Computed values

r2SCAN+rVV10 predicts that the (101) facet of VF5 (Pnma, no. 62) (terminated by 3 F, with V (out of VF), 2 F, 2 F, F (out of VF), VF2 and F beneath) has a surface energy of 0.1 J/m2.
r2SCAN+U predicts that the (100) facet of VSmO3 (Pnma, no. 62) (terminated by 2 O, with Sm beneath) has a surface energy of 1.5 J/m2.
r2SCAN+U predicts that the (110) facet of V3ZnO8 (Iba2, no. 45) (O-terminated, with O and 2 O beneath) has a surface energy of 0.4 J/m2.
r²SCAN gives the (111) facet of ZnCu2Pt (P4/mmm, no. 123) (ZnCu2Pt-terminated, with ZnCu2Pt beneath) a surface energy of 1.5 J/m2.
r²SCAN gives the (10-1) facet of Y5CaSe6 (C2/m, no. 12) (Y5CaSe6-terminated, with Y5CaSe6 beneath) a surface energy of 0.5 J/m2.
r²SCAN predicts that the (111) facet of Al9Rh2 (P21/c, no. 14) (Al-terminated, with Al and 2 Al beneath) has a surface energy of 1.3 J/m2.
r²SCAN predicts that the (010) facet of WYN3 (Ama2, no. 40) (N-terminated, with W beneath) has a surface energy of 0.8 J/m2.
r²SCAN gives the (01-12) facet of Pd6Te (R-3m, no. 166) (Pd-terminated, with Pd, Pd and Te beneath) a surface energy of 1.2 J/m2.
r²SCAN gives the (100) facet of cubic double perovskite OsBa2NaO6 (terminated by half a layer of Ba, with O beneath) a surface energy of 1.0 J/m2.
r²SCAN predicts that the (0001) facet of Mo2N (P63/mmc, no. 194) (terminated by half a layer of N, with Mo beneath) has a surface energy of 2.5 J/m2.
r²SCAN predicts that the (110) facet of AlAu4 (P213, no. 198) (Au-terminated, with Au, Au, Au and AuAl beneath) has a surface energy of 1.0 J/m2.
r2SCAN+rVV10 gives the (110) surface of LaAuSe2 (Pbcm) (ending in Se over La) a surface energy of 0.7 J/m2.